Formula	Symmetry	Functional	Calculated band gap [eV]
CsTl2YF6	R-3	DFT-HSE06	5.64
orthorhombic TiNb<sub>6</sub>V	Cmmm, orthorhombic	DFT-r2SCAN	0.00